Formula	Space group	System	Method	Calculated electronic band gap [eV]
orthorhombic MgPd₂	Pnma	-	HISS	0.00
rhombohedral La₃ScO₆	R3̄	-	MGGAC	4.81
orthorhombic Mg₂LaPt (010) surface	Cmcm	15.5 Å film	hybrid DFT (HSE06)	0.00
orthorhombic La₄SbSe₂S (110) surface	Imma	15.2 Å film	hybrid DFT (HSE06)	0.00